Within optB88-vdW, InN<sub>2</sub>Sc [P-4m2, tetragonal] is found to have a calculated smallest direct gap of 1.982 eV. Within LDA, B<sub>2</sub>PSb [P-4m2, tetragonal] (at p = 6 GPa) is found to have a calculated smallest direct gap of 0.737 eV.